Computed values

Crystal & Case & Method & Remark & Result \\
\hline
In-Zn-O in the amorphous phase (In:Zn at. ratio 1:5) & Zn atom (bonded to 3 O and 1 H; to 4 O without the defect; 1.78 Å from the defect) at an O vacancy holding one H (charge +1; as H on metal; the missing O was bonded to 4 Zn; nearest metals Zn at 1.9 Å, Zn at 2.0 Å, Zn at 2.0 Å, Zn at 2.6 Å and In at 3.0 Å) & LAK on r2SCAN geometries & such values missed their lab check; a learned potential made the glass & ⁶⁷Zn quadrupole coupling C_Q (eQV_zz/h) -26.8 MHz \\
In-Zn-O in the amorphous phase (In:Zn at. ratio 1:2) & Zn atom (bonded to 4 O; 3.82 Å from the defect) at an O vacancy (charge +2; the missing O was bonded to 2 In and 1 Zn; nearest metals In at 2.1 Å, Zn at 2.2 Å, In at 2.3 Å, Zn at 2.6 Å and Zn at 3.2 Å) & r2SCAN & such values missed their lab check; a learned potential made the glass & ⁶⁷Zn quadrupole coupling C_Q (eQV_zz/h) 15.5 MHz; η_Q 0.81 \\
Ga-Zn-O in the amorphous phase (Ga:Zn at. ratio 1:5) & Zn atom (bonded to 4 O at 1.86 to 2.21 Å), no defects, quench #4 & HSE06 on r2SCAN geometries & such values missed their lab check; a learned potential made the glass & ⁶⁷Zn quadrupole coupling C_Q (eQV_zz/h) 49.7 MHz \\
Ga-Zn-O in the amorphous phase (Ga:Zn at. ratio 1:1) & Zn atom (bonded to 3 O and 1 H; to 4 O without the defect; 1.94 Å from the defect) at an O vacancy holding one H (charge +1; as H on metal; the missing O was bonded to 2 Ga and 1 Zn; nearest metals Ga at 1.8 Å, Zn at 2.1 Å, Ga at 2.8 Å, Zn at 2.9 Å and Ga at 3.2 Å) & HSE06 on r2SCAN geometries & such values missed their lab check; a learned potential made the glass & ⁶⁷Zn quadrupole coupling C_Q (eQV_zz/h) 36.6 MHz \\
In-Zn-O in the amorphous phase (In:Zn at. ratio 1:3) & Zn atom (bonded to 4 O; 2.43 Å from the defect) at an O vacancy holding two H (charge +2; as one H on metal and a hydroxyl; the missing O was bonded to 1 In and 3 Zn; nearest metals In at 1.9 Å, Zn at 2.2 Å, Zn at 2.2 Å, Zn at 2.3 Å and In at 3.3 Å) & r2SCAN & such values missed their lab check; a learned potential made the glass & ⁶⁷Zn quadrupole coupling C_Q (eQV_zz/h) -18.4 MHz; η_Q 0.50 \\
a-InGaZnO (In:Ga:Zn = 3:2:1) & Zn atom (with a share of the trapped electrons; neighbours O at 1.91, 1.97 and 2.06 Å; nearest metal Ga at 2.52 Å; 2.91 Å from the defect) at interstitial H (charge -1; as a hydroxyl; nearest metals Ga at 2.4 Å, In at 2.8 Å, Zn at 2.9 Å, Zn at 3.0 Å and Ga at 3.6 Å) & LAK on r2SCAN geometries & such values missed their lab check; a learned potential made the glass; it may ionize in a larger cell; metals trap two of the electrons, and in HSE06 such forms are almost never as stable as charge +1; includes a lasting rearrangement of the glass & ⁶⁷Zn quadrupole coupling C_Q (eQV_zz/h) 31.7 MHz; η_Q 0.23 \\
a-InGaZnO (In:Ga:Zn = 1:3:6) & Zn atom (bonded to 4 O; to 3 O without the defect; 2.56 Å from the defect) at interstitial H (charge -1; as a hydroxyl; nearest metals Zn at 2.6 Å, Zn at 2.6 Å, Zn at 2.6 Å, Ga at 2.7 Å and Zn at 2.7 Å) & LAK on r2SCAN geometries & such values missed their lab check; a learned potential made the glass; metals trap two of the electrons, and in HSE06 such forms are almost never as stable as charge +1; includes a lasting rearrangement of the glass & ⁶⁷Zn quadrupole coupling C_Q (eQV_zz/h) 18.8 MHz \\
In-Zn-O in the amorphous phase (In:Zn at. ratio 2:1) & Zn atom (bonded to 4 O; 3.30 Å from the defect) at interstitial H (charge -1; as H on metal; nearest metals Zn at 1.7 Å, In at 1.9 Å, In at 2.7 Å, In at 3.1 Å and In at 3.2 Å) & HSE06 on r2SCAN geometries & such values missed their lab check; a learned potential made the glass; usually not the lowest form at this charge; the sign means little, as η is near 1 & ⁶⁷Zn quadrupole coupling C_Q (eQV_zz/h) -21.3 MHz \\
a-InGaZnO (In:Ga:Zn = 2:1:3) & Zn atom (bonded to 5 O; 2.41 Å from the defect) at interstitial H (charge -1; as a hydroxyl; nearest metals Zn at 2.3 Å, Zn at 2.4 Å, Ga at 2.7 Å, Zn at 2.9 Å and Ga at 3.0 Å) & LAK on r2SCAN geometries & such values missed their lab check; a learned potential made the glass; it may ionize in a larger cell; metals trap two of the electrons, and in HSE06 such forms are almost never as stable as charge +1 & ⁶⁷Zn quadrupole coupling C_Q (eQV_zz/h) 24.5 MHz \\
amorphous In-Ga-Zn oxide (In:Ga:Zn = 1:1:2) & Zn atom (bonded to 4 O; 3.47 Å from the defect) at an O vacancy holding one H (charge -1; as H on metal; the missing O was bonded to 2 In and 2 Zn; nearest metals Zn at 1.9 Å, In at 2.1 Å, Zn at 2.7 Å, In at 3.0 Å and Ga at 3.2 Å) & r2SCAN & such values missed their lab check; a learned potential made the glass; metals trap two of the electrons, and in HSE06 such forms are almost never as stable as charge +1 & ⁶⁷Zn quadrupole coupling C_Q (eQV_zz/h) -30.2 MHz; η_Q 0.81 \\
Ga-Zn-O in the amorphous phase (Ga:Zn at. ratio 2:1) & Zn atom (bonded to 4 O; 3.34 Å from the defect) at interstitial H (charge -1; as H on metal; nearest metals Zn at 1.6 Å, Ga at 1.8 Å, Ga at 2.9 Å, Zn at 3.1 Å and Zn at 3.2 Å) & HSE06 on r2SCAN geometries & such values missed their lab check; a learned potential made the glass; usually not the lowest form at this charge & ⁶⁷Zn quadrupole coupling C_Q (eQV_zz/h) -30.9 MHz \\
amorphous In-Ga-Zn oxide (In:Ga:Zn = 1:3:2) & Zn atom (bonded to 4 O; to 5 O without the defect; 3.35 Å from the defect) at an O vacancy holding two H (charge 0; as two H on metals; the missing O was bonded to 2 Ga and 2 Zn; nearest metals Zn at 1.9 Å, Ga at 2.0 Å, Ga at 2.1 Å, Zn at 2.4 Å and Zn at 3.4 Å) & r2SCAN & such values missed their lab check; a learned potential made the glass; the sign means little, as η is near 1 & ⁶⁷Zn quadrupole coupling C_Q (eQV_zz/h) -7.1 MHz; η_Q 0.90 \\